Simulation summary

r2SCAN run on LiLa(CO3)2 (#15) finished: maximum polar LO phonon wavenumber = 1636 cm⁻¹
r2SCAN+U and HSE06 run on SrCrF5 (#15) finished: maximum polar LO phonon wavenumber = 692 cm⁻¹
r2SCAN and HSE06 run on CuZn2F6 (P42/mnm) finished: maximum polar LO phonon wavenumber = 543 cm⁻¹
r2SCAN and HSE06 run on Sr3CuIrO6 (#15) finished: maximum polar LO phonon wavenumber = 631 cm⁻¹